The (01-11) surface plane of NiAgBi2 (P-3m1) (NSP calculation) was studied in r2SCAN+rVV10, where its work function Φ equals 4.32 eV.

Within PBEsol+DMFT at 600 K with a fixed double counting, paramagnetic, Mn2Fe3Ga3 (Pmmm) is found to have a DMFT gap in the paramagnetic phase of 0.0 eV, a largest equal-time local moment along one axis in DMFT of 3.16 μB and a largest long-lived local moment along one axis in paramagnetic DMFT of 2.81 μB.

CaAl2Se2S2 (Cccm) was studied in HSE06, where its calculated lowest direct bandgap equals 4.44 eV and its calculated Eg^SOC equals 4.29 eV.

Within HSE06, HgPtTeO6 (P-31c) is found to have a HSE06 bulk modulus of 129 GPa, a G_HSE06 of 36 GPa and a HSE06 Young's modulus of 99 GPa.

Within r²SCAN, Ca6ZrO8 (Fm-3m) is found to have a mean atomic volume of 14.5 Å3/atom.

Within r²SCAN, the (211) surface plane of perovskite strontium cobaltite is found to have a γ_surf of 0.88 J/m^2.

HfMnAl (Imma) was studied in r²SCAN, where its enthalpy of formation equals -0.39 eV/atom.

Within r2SCAN+rVV10, the (10-10) surface of Ho2CTe (P63/mmc) is found to have a work function Φ of 3.97 eV.

Within derived from AFQMC on cohesion (with the RPA's size correction), chalcopyrite copper gallium sulfide is found to have a correlation part of the cohesive energy of 1.74 eV/atom.

Within r²SCAN, CeHfNi2 (Amm2) is found to have a net magnetic moment μ of 0.00 Bohr magnetons per atom.

Within r²SCAN, Y3CS2 (Immm) is found to have a crystal density of 4.80 g/cm3, a signed distance to the hull of all other phases (positive above) of 33 meV/atom, a cohesion energy of 6.11 eV/atom and an electronic DOS g(EF) of 0.25 per eV per atom.

Y3InN (Pm-3m) (compare: mixture) was studied in RPBE against the same mixture relaxed again, where its ΔE_RPBE vs. competing-phase mixture equals -98 meV/atom.

Within r2SCAN, from the elastic constants, AgBi5S8 (C2/m) is found to have a longitudinal sound velocity vl (polycrystalline average) of 3.17 km s⁻¹, a polycrystalline shear wave velocity vs of 1.67 km s⁻¹ and a Debye temperature θD calculated from elastic constants of 184 K.

Fe3Co (P4/mmm) was studied in r²SCAN, where its largest site-resolved magnetic moment equals 2.87 μB, its magnetisation μ0M equals 2.48 T, its Fermi-level spin polarization magnitude equals 18 % and its min(E_non-FM) − EFM equals 220 meV per magnetic atom. In the lab, Fe3Co (phase not stated) shows a saturation magnetisation of 2.504 T (298 K).

Within r²SCAN, Mn2FeAl3 (P4/mmm) is found to have an enthalpy of formation of -0.28 eV/atom.

Within r²SCAN, NaAgS5 (P2/c) (remark: the crystal is unstable) is found to have an energy change ΔE on losing sulfur as a solid of -0.30 eV per S atom.

sphene (calcium titanium silicate) (C2/c) was studied in r2SCAN+rVV10, where its enthalpy of formation equals -3.38 eV/atom. Experiment gives CaTiSiO5 (sphene) a formation enthalpy of -2596.6 kJ/mol (298.15 K).

Ta3V7Si6 (P-62m) was studied in the RPA on formation and cohesion (on r2SCAN's orbitals), where its RPA-calculated E_form equals -0.54 eV/atom.

Within r²SCAN, the (10-10) surface plane of ScAlCO (P6_3mc) (remark: may be polar) is found to have a γ_surf of 2.95 J/m^2.

Within the Wannier-Mott model (on r2SCAN's masses and permittivity), SrCaGe (Pnma) (remark: by the Wannier-Mott model) is found to have a calculated binding energy of the exciton associated with the optical gap of 0.01 eV.

Within the RPA on formation and cohesion (on r2SCAN's orbitals), CdI2-type silicon disulfide is found to have a RPA-calculated E_form of -0.69 eV/atom and a RPA atomization energy per atom of 4.00 eV/atom. As measured, SiS2 (Ibam) has a formation enthalpy of -0.8658 eV/atom (298 K) and a cohesive energy of 4.21 eV per atom (heats of formation).

iron orthosilicate (Pnma) was studied in PBEsol+DMFT at 600 K, where its proportion of states on the magnetic ions at that gap's poorer edge equals 0.00 %.

K2Zr2O5 (Pnna) was studied in r2SCAN+U, where its incompressibility equals 89 GPa.

CaPtIn2 (Cmcm) was studied in r²SCAN, where its enthalpy of formation equals -0.83 eV/atom.